Computed values

Crystal, System, Functional, E(S = 3/2) − E(S = 1/2) [kJ mol⁻¹]
gaseous Ti(iPr-amd)(C5Me5)(Et), "from the crystal with space group P21/c, Z = 8 per primitive cell", r²SCAN on an unrelaxed geometry taken from a crystal, 315
gaseous V(C13H19)2 (C13H19 has SMILES C=C(C)[CH-]C1=CCC2CC1C2(C)C), "derived from the crystal (space group P212121, 8 formula units per primitive cell)", r²SCAN on an unrelaxed geometry taken from a crystal, 91